KLiS, thin film exposing the (100) face, approximately 13 Å thick, with Rb on the outermost K sites by HSE06 -> computed E_gap 3.2 eV
(010)-oriented Sr₃InAlSi₂ surface (space group Imm2), 11.9-Å-thick slab by PBEsol -> work function φ 3.3 eV